In3Al2P4As (Imm2), (010) surface, 8.1 Å film
functional: HSE06 hybrid DFT
calculated band-gap energy: 1.72 eV

AuPO4 (C2/c)
functional: r2SCAN+D3(BJ)
E_f: -1.47 eV per atom

InSb2Te4, neutral In vacancy defect in a sheet, 28-atom supercell
functional: r2SCAN meta-GGA
distance between the outermost atomic planes: 10.92 Å
mean radial displacement of the defect's first coordination shell (positive outward): -0.082 Å
maximum atomic displacement in the host lattice: 0.390 Å

CaP4 (P2_1/c), neutral P vacancy defect (3-fold site), 30-atom supercell
functional: r2SCAN meta-GGA
calculated maximum gap around the Fermi energy: 0.499 eV
calculated HOMO-LUMO gap: 0.499 eV